Computed values

Crystal, Case, Theory, Remark, Result
"o-HfO2 (Pca2₁, polar)", "(101) film at +1% in-plane biaxial strain, single-domain switching, cross-plane oxygen motion through Pbcm", r2SCAN+rVV10, -, cell volume per cation at the saddle point 32.99 Å^3; calculated bandgap energy (at the transition state) 4.83 eV
bimolecular gas-phase abstraction step CH3 + NbF5 → CH3F + NbF4, -, PW6B95-D3(BJ)//ωB97X-D3(BJ), the same calculation in ωB97M-V missed its lab check on transition metals' reaction enthalpies, reaction enthalpy ΔHr (298 K) 41.1 kJ mol⁻¹